hexagonal Zr4AuGeC2 (P-6m2, hexagonal) / r²SCAN / real part of the dielectric function at 633 nm: 5.9 / imaginary part of the dielectric function at 633 nm: 13
tetragonal La2Rh4Ge3Sb (P-4m2, tetragonal) / r²SCAN / real part of the dielectric function at 633 nm: -1.8 / imaginary part of the dielectric function at 633 nm: 13